Simulation summary

1. gaseous ScBr3⁺, doublet, cation of: scandium tribromide: ωB97X-D3(BJ) shortest centre–ligand Sc–Br bond distance 2.333 Å, longest Sc(center)–Br(ligand) distance 2.472 Å, smallest angle subtended at scandium by two bonded bromine atoms 72 deg, widest Br–Sc–Br angle 120 deg